Q: What does ωB97M-V//r2SCAN+rVV10 give for (cyclopentadienyl)trimethoxohafnium adsorbed on a full inhibitor layer of bis(dimethylamino)dimethylsilane (bound by SiMe2(NMe2)2 + H* → SiC4H12N* + C2H7N; 1.7 per nm²) on amorphous HfO2 with 6.7 OH per nm² (1.19 nm² cell) (remark: not checked against measurements; one patch of a glass that a learned potential made)?
A: The molecular ΔE_ads (negative for binding) is -0.95 eV.

Task: estimate the optB88-vdW//r2SCAN+rVV10 result for (tert-butylimido)tris(dimethylamido)tantalum adsorbed on a full inhibitor layer of aniline (bound by aniline → C6H6N* + ½ H2; 1.9 per nm²), less one molecule per cell, on Ru (0001), bare (1.57 nm² supercell) (remark: not checked against measurements).
Answer: molecular ΔE_ads (negative for binding) -2.29 eV

Q: What does RPBE//r2SCAN+rVV10 give for SiH2I2 adsorbed on Cu (111), bare (0.88 nm² supercell) (remark: not checked against measurements; the adsorbed molecule has a nearly broken bond)?
A: The molecular ΔE_ads (negative for binding) is -0.59 eV.

Q: What does ωB97M-V//r2SCAN+rVV10 give for tricarbonyl(trimethylenemethane)ruthenium adsorbed on a full inhibitor layer of CF3COOH (bound by CF3COOH + NH2* → C2O2F3* + NH3; 3.4 per nm²) on a-Si3N4 with an areal density of 4.3 per nm² for NH2 and 4.3 per nm² for NH (1.16 nm² supercell) (remark: not checked against measurements; one patch of a glass that a learned potential made; the slab has a lower form)?
A: The molecular ΔE_ads (negative for binding) is -0.59 eV.

Task: estimate the HSE06-D3(BJ)//r2SCAN+rVV10 result for butyl(dimethylamino)dimethylsilane adsorbed on amorphous SiO2 with 4.1 OH per nm² (1.45 nm² cell) (remark: not checked against measurements; one patch of a glass that a learned potential made; the slab has a lower form).
Answer: molecular ΔE_ads (negative for binding) -1.28 eV

Task: estimate the optB88-vdW//r2SCAN+rVV10 result for bis(ethylcyclopentadienyl)ruthenium adsorbed on a full inhibitor layer of benzotriazole (bound by benzotriazole → C6H4N3* + ½ H2; 5.0 per nm²) on bare (100) face of TiN (1.78 nm² supercell) (remark: not checked against measurements).
Answer: molecular ΔE_ads (negative for binding) -0.89 eV

Q: What does ωB97M-V//r2SCAN+rVV10 give for H2 adsorbed on AlN(0001), with NH2 on three in four of the top Al atoms and NH3 on the rest, carrying the product of Ru(tmm)(CO)3 → Ru(tmm)(CO)2* + CO (1.00 nm² supercell) (remark: not checked against measurements; the polar slab has an unscreened field; the precursor's own reaction is doubtful)?
A: The molecular ΔE_ads (negative for binding) is -0.09 eV.

Q: What does optB88-vdW//r2SCAN+rVV10 give for bis(ethylcyclopentadienyl)ruthenium adsorbed on a full inhibitor layer of butanal (bound by butanal → C4H7O* + ½ H2; 6.1 per nm²), less one molecule per cell, on Co (0001), bare (1.47 nm² supercell) (remark: not checked against measurements; the reference layer relaxed to a lower form)?
A: The molecular ΔE_ads (negative for binding) is -0.71 eV.

Q: What does optB88-vdW//r2SCAN+rVV10 give for methoxo(methyl)bis(methylcyclopentadienyl)hafnium adsorbed on a full inhibitor layer of butanal (bound by butanal → C4H7O* + ½ H2; 4.0 per nm²) on W (110), bare (1.48 nm² supercell) (remark: not checked against measurements)?
A: The molecular ΔE_ads (negative for binding) is -0.95 eV.

Q: What does optB88-vdW//r2SCAN+rVV10 give for butylphosphonic acid adsorbed on a-Al2O3 (7.2 OH/nm²) (1.11 nm² supercell) (remark: not checked against measurements; one patch of a glass that a learned potential made; the slab has a lower form)?
A: The molecular ΔE_ads (negative for binding) is -2.61 eV.

Task: estimate the rev-vdW-DF2//r2SCAN+rVV10 result for tricarbonyl(cycloheptatriene)molybdenum adsorbed on a full inhibitor layer of 3-hexyne (bound by hexyne → C6H9* + ½ H2; 3.3 per nm²) on Mo (110), bare (1.54 nm² supercell) (remark: not checked against measurements).
Answer: molecular ΔE_ads (negative for binding) -0.58 eV

Q: What does ωB97M-V//r2SCAN+rVV10 give for H2O adsorbed on a full inhibitor layer of acetic acid (bound by AcOH + OH* → C2H3O2* + H2O; 3.9 per nm²) on a-Ta2O5 (4.7 OH/nm²) (1.27 nm² supercell) (remark: r2SCAN+rVV10 missed its lab check on layers' densities and losses; includes a rearrangement of the surface; one patch of a glass that a learned potential made; the reference surface relaxed to a lower form; the slab has a lower form)?
A: The molecular ΔE_ads (negative for binding) is -1.02 eV.